GLLB-SC run on CaGe2O5 [P-1] finished: theoretical direct gap Eg,dir = 5.221 eV